DFT results

| crystal | system | functional | remark | result |
|---|---|---|---|---|
| an isolated pair of neutral He and Pd atoms | lowest electronic state found, relative to the separate atoms | scalar-relativistic MP2 | not checked against measurements | E_int at R = 0.7 Å 65.15 eV; E_int at R = 0.8 Å 38.92 eV; E_int at R = 0.9 Å 23.47 eV; E_int at R = 1 Å 14.05 eV; E_int at R = 1.1 Å 8.250 eV; E_int at R = 1.2 Å 4.717 eV |
| an isolated pair of neutral P and Ag atoms | lowest electronic state found, relative to the separate atoms | scalar-relativistic LDA | not checked against measurements | E_int at R = 0.6 Å 741.1 eV; E_int at R = 0.7 Å 452.5 eV; E_int at R = 0.8 Å 279.2 eV; E_int at R = 0.9 Å 167.9 eV; E_int at R = 1 Å 101.9 eV; E_int at R = 1.1 Å 62.43 eV |